Bi5Au2 (space group #139), under 8 GPa | PBE | density of states within about 0.2 eV of the Fermi level: 0.514 states/eV per atom
PbTiCSn (space group #25), under 1 GPa | LDA | density of states within about 0.2 eV of the Fermi level: 0.566 states/eV per atom
WTiO5 (space group #38), biaxial ε∥ = +2.4%, (010) plane | PBE (remark: doubtful) | density of states within about 0.2 eV of the Fermi level: 0.088 states/eV per atom
RuCoAl2 (space group P4/mmm), +1% uniaxial strain along [110] | PBE | density of states within about 0.2 eV of the Fermi level: 0.566 states/eV per atom | mean Fermi velocity: 4.216 10⁵ m/s
indium bismuthide (InBi) (space group #216), biaxial ε∥ = -1.6%, (110) plane | PBE (remark: doubtful) | density of states within about 0.2 eV of the Fermi level: 0.114 states/eV per atom
RuWCrN3 (space group P3m1) | LDA (VWN) | density of states within about 0.2 eV of the Fermi level: 0.575 states/eV per atom
Ir3Pd3GeSi2 (space group #174) | WC | density of states within about 0.2 eV of the Fermi level: 0.663 states/eV per atom
BiAgLaSb (space group #129) | PBE | density of states within about 0.2 eV of the Fermi level: 0.279 states/eV per atom | shear modulus (Hill average): 30.18 GPa | Young's modulus (Hill average): 77.13 GPa | elastic constant C11: 102.9 GPa | elastic constant C12: 45.91 GPa | elastic constant C13: 42.09 GPa
ReWS3Te (space group #156) | LDA | density of states within about 0.2 eV of the Fermi level: 0.477 states/eV per atom | largest spin moment on one atom: 0.000 μB
Au4AgPdSn2 (space group R3m) | LDA (VWN) | density of states within about 0.2 eV of the Fermi level: 0.308 states/eV per atom
Sn2Ag (space group #191) | PBE | density of states within about 0.2 eV of the Fermi level: 0.448 states/eV per atom | mean Fermi velocity: 9.182 10⁵ m/s
TaZr2TiSi4 (space group #47) | PBE | density of states within about 0.2 eV of the Fermi level: 0.498 states/eV per atom
NbTa2C3 (space group #71), under +3.6% shear between [100] and [010] | r2SCAN | density of states within about 0.2 eV of the Fermi level: 0.304 states/eV per atom
zinc (Zn) (space group #69) | PBEsol | density of states within about 0.2 eV of the Fermi level: 0.235 states/eV per atom
Sn4Ag3 (space group #139) | WC | density of states within about 0.2 eV of the Fermi level: 0.395 states/eV per atom
AuScGe (space group #186), under 5 GPa | TPSS (remark: doubtful) | density of states within about 0.2 eV of the Fermi level: 0.209 states/eV per atom